Q: What does PBE give for pyrite-type MgTe2 in Pa-3 (+0.75% biaxial strain in the (111) plane)?
A: The wavenumber of the lowest-lying optical phonon at the Brillouin zone centre (negative if imaginary) is 55.23 cm-1.

Q: What does rigid-ion Morse (force field) give for monoclinic Ba2SrTi3O9 in Pm (under biaxial strain of -1.2% in the (001) plane) (remark: doubtful)?
A: The strain-induced change in total energy is 2.692 meV/atom and the average in-plane stress (tensile positive) is -2.879 GPa.

Q: What does r2SCAN give for KAsTe2 in P4/mbm?
A: The DOS within ~0.2 eV of E_F is 0.633 states/eV per atom.

Task: estimate the SevenNet-0 (machine-learned potential) result for rhombohedral CsKH6PbO6 in R3.
Answer: compression modulus 24 GPa

Task: estimate the PBE result for orthorhombic VNbO4 in Pmmm (ferromagnetic order).
Answer: DOS within ~0.4 eV of E_F 0.521 states/eV per atom, spin polarization P close to the Fermi level 68.54 % and largest on-site spin moment 1.565 μ_B

Task: estimate the SevenNet-l3i5 (machine-learned potential) result for tetragonal Sr3NbZr2O9 in P4/mmm.
Answer: wavenumber of the lowest-lying optical phonon at the Brillouin zone centre (negative if imaginary) -63.94 cm-1

Q: What does PBEsol give for cubic Cu2O in Pn-3m (-1% axial strain in the [110] direction)?
A: The mass density is 6.199 g/cm3, the mean nearest-neighbour distance is 1.840 Å, the minimum distance from O to its nearest neighbors is 1.839 Å, the longest O bond length in the first coordination shell is 1.840 Å and the average lateral strain is 0.485 %.
In experiments on unstrained Cu2O (Pn-3m), the density is 6 g/cm³ (293 to 298 K).

Q: What does PET-MAD-S 1.6+D3(BJ) (machine-learned potential) give for zinc-blende Sn0.5Si0.5 (under biaxial strain of -1.5% in the (111) plane)?
A: The volume is 26.5 Å³ per atom.

Task: estimate the GFN1-xTB (tight binding) result for cubic Ge5C3 in P-43m.
Answer: wavenumber of the lowest-lying optical phonon at the Brillouin zone centre (negative if imaginary) 113.0 cm-1

Task: estimate the PBEsol result for orthorhombic Si7Ge3Sn4 in Imm2 (+1% axial strain in the [010] direction).
Answer: volume 24.4 Å³ per atom

Task: estimate the PET-OMat-S (machine-learned potential) result for BaSrHf2O6 in P4/mmm (at 5 GPa).
Answer: volume 14.1 Å³ per atom

Task: estimate the PBEsol result for trigonal ScInGa2O6 in P-3m1.
Answer: harmonic mean of the directional hole effective masses 2.215 m₀

Task: estimate the HSE06@PBE result for hexagonal K2Be2AsBi in P-6m2.
Answer: calculated VBM–CBM gap 0.85 eV

Task: estimate the PBEsol result for TaMoC2 in P4/mmm.
Answer: mass density 11.80 g/cm3, mean nearest-neighbour distance 2.191 Å, a-axis length 3.098 Å, c 4.410 Å and ⟨d⟩ from the Mo site to its 6 NNs 2.196 Å

Q: What does PBEsol give for rhombohedral ordered Mg0.5Zn0.5HfO3 in R3 (under biaxial strain of -2.4% in the (0001) plane) (remark: doubtful)?
A: The harmonic mean of the directional hole effective masses is 1.838 m₀.

Task: estimate the PBEsol result for PtNiSi in P63/mmc (at 2.5 GPa).
Answer: a-axis length 3.968 Å, c 5.398 Å, mass density 12.71 g/cm3, mean nearest-neighbour distance 2.414 Å, minimum distance from Ni to its nearest neighbors 2.291 Å and longest Ni bond length in the first coordination shell 2.291 Å